Calculated properties

Experiment gives Zn (P63/mmc) a work function of 4.24 eV (average of many determinations).
Q: What does PBEsol give for a fcc Zn(001) slab (7.7 Å thick) (remark: doubtful: the k-mesh, or the interpolation on it, may be too coarse)?
A: The WF is 4.42 eV.

Task: estimate the rev-vdW-DF2 result for a sheet of 3R-MoSe2 (R3m) (2 layers).
Answer: reciprocal of the direction-averaged inverse hole effective mass 1.204 m_0